Calculations on HgSnF6 [R-3, No. 148] with r²SCAN yield a formation enthalpy of -2.3 eV per atom.
Calculations on LiCuCoF6 [Pc, No. 7] with r2SCAN+U yield a formation enthalpy of -2.3 eV per atom.
Calculations on Co2AlSi2 [P-3m1, No. 164] with GGA-PBE yield a formation enthalpy of -0.5 eV per atom.
Calculations on Rb2PdAu2(CN)4 [P-1, No. 2] with HSE yield a formation enthalpy of 0.1 eV per atom.
Calculations on Ti3Fe5Co4Al4 [P-43m] with r²SCAN yield a formation enthalpy of -0.4 eV per atom.
Calculations on PbZnF6 [R-3] with r2SCAN+U yield a formation enthalpy of -2.3 eV per atom.
With HSEsol, we obtain for Sr7Br12 [R-3, No. 148] a formation enthalpy of -2.1 eV per atom.
Calculations on ZrSeS [P21/m, No. 11] with r2SCAN+rVV10 yield a formation enthalpy of -1.7 eV per atom.